Simulation summary

With r²SCAN+rVV10, we obtain for gallium orthotantalate (C2/m) a ΔH_f of -2.71 eV atom⁻¹.
Calculations on stannic oxide (Cc) with PBEsol+D3(BJ) (remark: doubtful: it includes the strain energy of another functional's geometry) yield a ΔH_f of -1.31 eV atom⁻¹. When SnO2 (P42/mnm) is measured, the formation enthalpy is -577.6 kJ/mol (298 K).
Calculations on yttrium diboride (I4/mmm) with OFR2 yield a ΔH_f of 0.24 eV atom⁻¹.
With r2SCAN meta-GGA, we obtain for AuNi3 (Pm-3m) a ΔH_f of 0.12 eV atom⁻¹.